Calculated properties

r²SCAN with HSE06 band edges gives a Pb vacancy (VPb) in lead tetraborate [Pmn2<sub>1</sub>] a number of singly occupied orbitals in the -1 charge state of 1 and a number of singly occupied orbitals in the -2 charge state of 0.00.

r²SCAN with HSE06 band edges gives a Zr substitutional on La (ZrLa) in t-lanthanum niobate (remark: further charges may be stable) a number of singly occupied orbitals in the +1 charge state of 0.00 and a number of singly occupied orbitals in the 0 charge state of 1.

HSE06 predicts that a Se substitutional on O (SeO) in indium gallium zinc oxide [R3m] (3a site at (0, 0, 0.36)) (remark: further charges may be stable) has a charge-state transition level (4+/2+) referenced to the VBM of 0.92 eV, a charge-state transition level (4+/2+) under the CBM of 2.11 eV, a charge-state transition level (2+/0) referenced to the VBM of 1.10 eV and a charge-state transition level (2+/0) under the CBM of 1.93 eV.

r²SCAN with HSE06 band edges predicts that a Cu substitutional on Zn (CuZn) in calcite-type zinc carbonate has a charge-state transition level (0/−) referenced to the VBM of 3.42 eV and a charge-state transition level (0/−) under the CBM of 2.40 eV.

r²SCAN+rVV10 predicts that BaSr<sub>2</sub>Ir [Cm] has a ΔH<sub>f</sub> of -0.1 eV per atom.

r²SCAN with HSE06 band edges predicts that an Al vacancy (VAl) in GaAl<sub>2</sub>As<sub>3</sub> [Cc] (4a site at (0.5, 0.08, 0.5)) (remark: further charges may be stable) has a number of singly occupied orbitals in the +1 charge state of 0.00, a number of singly occupied orbitals in the -1 charge state of 2, a number of singly occupied orbitals in the -2 charge state of 1 and a number of singly occupied orbitals in the -3 charge state of 0.00.

HSE06 predicts that the Ba<sub>5</sub>ZrN<sub>4</sub>F<sub>2</sub> (100) surface [Amm2] (outermost layer half a plane of BaF<sub>2</sub>, subsurface Ba<sub>2</sub>N, from the bulk band edges) has an ionisation energy of 2.1 eV.

HSE06 predicts that the rubidium tetrathiomolybdate (101) surface [Pnma] (outermost layer 2 S, subsurface Rb, from the bulk band edges) has an electron affinity (EA) of 3.6 eV.

r²SCAN+rVV10 predicts that LaAt<sub>3</sub> [Cmcm] has an E<sub>exf</sub> of 15.3 meV/Å², an E<sub>exfol</sub>/atom of 89 meV/atom, a monolayer ionization energy of 5.73 eV and a monolayer electron affinity of 3.58 eV.

HSE06 predicts that the vacancy-vacancy pair (VO–VTi) in anatase (titanium dioxide) (remark: the host may rearrange around v_O–v_Ti(+1); the host may rearrange around v_O–v_Ti(0)) has a metastable charge-state transition level (+/0) referenced to the VBM of 1.74 eV and a metastable charge-state transition level (+/0) under the CBM of 1.91 eV.

r²SCAN with HSE06 band edges predicts that a Sb substitutional on Sn (SbSn) in CaSnF<sub>6</sub> [Fm-3m] has an emission bandwidth at 300 K for hole capture by a center of charge 0 of 0.97 eV.

r²SCAN with HSE06 band edges gives the S self-interstitial (S<sub>i</sub>) in AgScS<sub>2</sub> [P-3m1] a number of singly occupied orbitals in the +2 charge state of 2, a number of singly occupied orbitals in the +1 charge state of 1, a number of singly occupied orbitals in the 0 charge state of 0.00 and a number of singly occupied orbitals in the -2 charge state of 0.00.

r2SCAN predicts that the (100) surface of LuRu3O9 [P21/m] (ending in 2 O (out of 3 O) over 2 Ru, O, O (out of 3 O) and 2 O) has an E<sub>surf</sub> of 1.4 J/m^2.

r2SCAN predicts that Al on Hf's site next to La on Hf's site in monoclinic HfO2 [P21/c] has a metastable charge-state transition level (−/2−) referenced to the VBM of 0.93 eV.

r2SCAN gives an isolated S solute atom in δ-tungsten mononitride (remark: it replaces N) a ΔH<sub>soln</sub> (at solute saturation) of 2.35 eV and a misfit volume ΔV of 9.2 Å³ per solute atom.

r2SCAN gives the (100) surface of Nd2Zn5Sn [Cmcm] (ending in Nd2Zn5Sn over Nd2Zn5Sn) an E<sub>surf</sub> of 1.3 J/m^2.